DFT results

With r²SCAN molecular dynamics, we obtain for the recoil ejection of TiO2 from the surface of bare TiN(100) modified by 2:1 O-for-N replacement (1.4/nm²) (13.15 eV outward normal kick, whole TiO2 moiety with shared ligands, anchored by 4 Ti-N and 4 O-Ti bonds, Ti 1.65 Å below the highest atom, 0.71 nm² cell, 0 K, 1 trajectory) a magnetic moment within the TiO2's atomic spheres (at 9.37 fs) of 0.00 μB, a magnetic moment within the TiO2's atomic spheres (at 19.65 fs) of 0.00 μB, a magnetic moment within the TiO2's atomic spheres (at 31.22 fs) of 0.41 μB, a magnetic moment within the TiO2's atomic spheres (at 44.32 fs) of 0.32 μB, a magnetic moment within the TiO2's atomic spheres (at 59.04 fs) of 0.36 μB and a magnetic moment within the TiO2's atomic spheres (at 77.97 fs) of 0.70 μB.